Simulation summary

| crystal | system | method | remark | E_seg,FS (substitutional site in bulk CoSi2, solute on the CoSi2 fracture surface, negative if favourable) [eV] |
|---|---|---|---|---|
| substitution of Si by Ti at the coincidence interface formed by the Si-terminated (111) surface of CoSi2 and the Ta-terminated (0001) surface of WC-type TaN | areal solute density 1/0.86 nm⁻², commensurate 7:12 surface cells, θ = 10.9°, ε(TaN) = -2.2%, -2.2% | r2SCAN | not checked against measurements; an idealized interface, with no sites tried inside the TaN; the conductor would break within itself first | -0.28 |